DFT results

tetragonal V-Mo-Tc compound V6MoTc2 in I4/mmm, No. 139 by r2SCAN => density 8.12 g/cm³, energy above competing phases 5 meV/atom, cohesive energy 5.42 eV/atom, states at Fermi level 0.64 per eV per atom
triclinic silver beryllium gold oxide AgBe6Au11O24 in P-1, No. 2 by r2SCAN => electronic permittivity by r2SCAN 6.35
monoclinic cobalt tin arsenide Co2SnAs in P2_1/c, No. 14, (10-1) surface plane by r²SCAN+rVV10 => work function 4.67 eV
Nb2B2As in Pmmn by r2SCAN => volume 13.4 Å³/atom
monoclinic magnesium nickel vanadium oxide Mg13Ni4VO18 in C2, No. 5 by r²SCAN+U => density 4.41 g/cm³, energy above competing phases 34 meV/atom
hexagonal CsB4CN3 in P6_3/mmc, No. 194, neutral v_{N}, at the N-rich extreme by r2SCAN => formation energy 7.22 eV
tetragonal strontium ruthenium antimonide SrRu2Sb2 in I4/mmm, No. 139 by r2SCAN => density 7.80 g/cm³, energy above competing phases 48 meV/atom, cohesive energy 4.40 eV/atom, states at Fermi level 0.31 per eV per atom
tetragonal Zr2GeSiSe2 in P-4m2, No. 115, temperature: 1200 by PET-MAD corrected by r²SCAN => difference between the largest and the smallest expansion along the cell's axes, from 300 K to 1200 K, in dynamics under a potential corrected by DFT 3.9 10⁻⁶/K
cubic NiB32As32 in P-43m, No. 215 by r2SCAN => density 5.26 g/cm³, energy above competing phases 72 meV/atom, cohesive energy 4.59 eV/atom
trigonal RbSrCaNF2 in P3m1, No. 156 by r2SCAN => volume 18.5 Å³/atom
monoclinic Rb17CuC18O18N18 in C2, No. 5, (001) surface plane by r2SCAN => surface energy 0.24 J/m2
YMg7 in Cmcm by r2SCAN => net magnetic moment 0.00 μB/atom
trigonal Fe-Co-Ga compound Fe2Co3Ga in P-3m1, No. 164, (10-13) surface plane by r2SCAN => work function 4.62 eV
CdIn10SnTe12Se6 in P1 by r²SCAN+rVV10 => energy above competing phases 35 meV/atom
chalcopyrite ZnGeP2 in I-42d, No. 122 by HSE06 => formation energy -0.28 eV/atom; vs experiment: formation enthalpy -96.7 kJ/mol, or -0.251 eV/atom
triclinic Mn-Co-Pt compound MnCo5Pt4 in P-1, No. 2 by r2SCAN => computed band gap 0.00 eV